## HfZr2Cu [P4/mmm], V substituting for Hf, 1 in 8
r²SCAN+D3(BJ)-ATM results
substitution energy: 0.9 eV